DFT results

Crystal	System	Theory	Remark	Result
elementary step CH2CHC* → CHCHC* + H* on D0₂₃-type ZrAl3(110) with Al termination	-	rev-vdW-DF2	not checked against measurements	reaction energy for separately adsorbed reactants and products 0.11 eV
the gas-phase abstraction Al(CH3)2Cl + Br → Al(CH2)(CH3)Cl + HBr	-	ωB97X-D3(BJ)	-	activation entropy at 298 K and 1 bar relative to the separated reactants on the doublet surface -113.2 J/(mol K); ZPVE term in the enthalpy barrier for the doublet channel with respect to infinitely separated reactants -14.8 kJ mol⁻¹
interstitial fluorine just below the Ni/Si-terminated (010) surface of NiSi	axes b < a < c, the most weakly bound atom of an adsorbed layer of 5.2 F atoms/nm² (3 per cell), with the others left on the surface, most stable site 2.15 to 4.3 Å deep	BEEF-vdW on rescaled rev-vdW-DF2 geometries	the same calculation in rev-vdW-DF2 missed its lab check on pure metals	energy referenced to fluorine adsorbed on the surface 4.23 eV
wurtzite GaN with Sr on 16.7% of the cation sites and Sn on 16.7% of the cation sites	stress-free, one quasi-random Ga32Sr8Sn8N48 cell, single domain	r²SCAN+rVV10	the gap is narrow, which makes responses unsure; linear only in small strains; functionals disagree widely	clamped-ion piezoelectric coefficient e33 -0.75 C/m2; internal-strain term of e33 1.07 C/m2
(01-12) facet of InF3	reaction In* + 3 F* + 2 NMe3(g) → In vacancy + InF3(NMe3)2(g) at a top In atom (originally bonded to 6 F), 1.17 nm² cell	r²SCAN+rVV10	not checked against measurements	overall reaction energy per removed atom 1.85 eV
reaction Al(C2H5)(Cp)* → Al(Cp)* + C2H5* on Al/Cu-terminated η2-CuAl(001) (axes b < c < a)	-	RPBE//rev-vdW-DF2	-	transition-state energy relative to the adsorbed reactant 0.09 eV
magnesium monoxide	Ti–vacancy defect pair (TiMg–VO), charge -1, spin 3/2, about C4v symmetry, nucleus: O with 5 Mg at 2.01 to 2.12 Å and 1 Ti at 2.24 Å, 2.24 Å from the atom with the most spin, mean of 4 alike	HSE06	-	¹⁷O isotropic hyperfine coupling constant -1.59 MHz; anisotropic ¹⁷O hyperfine coupling constant b (A∥ = a + 2b) 1.30 MHz; C_Q(¹⁷O) 0.26 MHz; electric field gradient asymmetry parameter 0.47; atomic spin population (Voronoi partitioning) 0.067 electrons; atomic p spin population ρ_p (PAW sphere) 0.019 electrons
gas-phase ion-pair formation e⁻ + Mg(OH)(Me-amd) → Mg(OH)⁺ + Me-amd⁻ + e⁻	Me-amd: N,N'-dimethylacetamidinato	PBE0-D3(BJ)//ωB97X-D3(BJ)	not checked against measurements	minimum energy thermochemically required for the reaction at 0 K 10.10 eV
amorphous In-Ga-Zn oxide (In:Ga:Zn = 3:1:1)	In atom (bonded to 5 O; 2.91 Å from the defect) at interstitial H (charge +1; as a hydroxyl; nearest metals In at 2.6 Å, Ga at 2.7 Å, In at 2.7 Å, In at 2.9 Å and In at 3.0 Å)	HSE06 on r²SCAN geometries	such values missed their lab check, which had only other elements; a learned potential made the glass	nuclear quadrupole interaction constant C_Q(¹¹⁵In) -198 MHz
Ga2O3 (amorphous)	O vacancy holding one H (charge 0; as H on metal; the missing O was bonded to 3 Ga; nearest metals Ga at 2.0 Å, Ga at 2.1 Å, Ga at 2.1 Å, Ga at 3.0 Å and Ga at 3.2 Å)	r2SCAN	not checked against measurements; a learned potential made the glass; this form is never the stable one in HSE06	standard deviation of the complete electron paramagnetic resonance line shape from hyperfine coupling to indium, gallium and hydrogen nuclei 140.8 mT; rms EPR linewidth ΔB_rms (whole pattern, In, Ga and H hyperfine structure, top-contributing nucleus left out) 4.5 mT; spin PR (fraction of the ~180-atom supercell) 0.023
Si occupying one C site near the interface between (1-100)-oriented 4H-SiC and its SiO2 overlayer	2.1 Å into the 4H-SiC from interface 2, at a site bonded to 4 Si	HSE06	one site in one model; includes a wider rearrangement of the stack; its rebonding leaves an atom further out short of a bond; not converged with the cell's size; its depth differs with its charge; this method missed its lab check	U_eff (q = +3) -0.39 eV
rutile titanium(IV) oxide	vanadium at the Ti position, charge 0, spin 1/2, about C2v symmetry, nucleus: V with 6 O at 1.73 to 2.16 Å, part of the defect and with the most spin	HSE06	its structure isn't quite that of the measured centre	atomic spin population (Voronoi partitioning) 0.981 electrons; local s-channel spin population (PAW-sphere projection) 0.008 electrons; atomic p spin population ρ_p (PAW sphere) 0.008 electrons; integrated d spin density inside the atomic PAW sphere 0.969 electrons
O_i below the Mo/Si-terminated tetragonal MoSi2(110) surface (subsurface interstitial)	the most weakly bound atom of an adsorbed layer of 9.3 O atoms/nm² (5 per cell), with the others left on the surface, most stable site 2.15 to 4.3 Å deep	BEEF-vdW on rescaled rev-vdW-DF2 geometries	the same calculation in rev-vdW-DF2 missed its lab check on pure metals	energy referenced to oxygen adsorbed on the surface 3.13 eV
intergranular diffusion of Cl along the Σ13 (510)[001] symmetric tilt grain boundary of bcc Mo	-	RPBE	the same calculation in r2SCAN missed its lab check	ΔE_seg (reference: most stable solute site in bulk Mo, negative = segregation favored) -2.27 eV
amorphous In-Ga-Zn oxide (In:Ga:Zn = 10:1:1)	O atom (bonded to 3 In; 2.60 Å from the defect) at interstitial H (charge +1; as a hydroxyl; nearest metals In at 2.7 Å, In at 2.7 Å, In at 2.7 Å, In at 3.2 Å and In at 3.2 Å)	HSE06 on r²SCAN geometries	such values missed their lab check; a learned potential made the glass; the structure isn't a minimum in HSE06; the sign means little, as η is near 1	¹⁷O NMR quadrupolar coupling parameter C_Q 4.48 MHz
W(110), with half a layer of O in threefold hollows (2×1)	band of the antisymmetric C-H stretch of CH3 bonded to N (3 modes per cell) at the reacting site after the step SiMe3(NMe2) → SiMe3* + NMe2*, 1.1 nm² cell	PBEsol	not checked against measurements; the product may have lower forms	out-of-plane IR intensity per cell 6.2 km/mol